crystal; symmetry; functional; volume-normalized absorption cross section of a small nanosphere in water (400–700 nm) [μm²/μm³]; volume-normalized absorption cross section of a small nanosphere in water (700–1350 nm) [μm²/μm³]
TaV2B6; P6/mmm; r2SCAN; 19; 4.3